DFT results

Q: What does hybrid DFT (HSE06) give for monoclinic Cd3Zn2S5(100) surface (space group C2) (t_film = 17.9 Å)?
A: The calculated direct gap E_g,dir is 2.031 eV.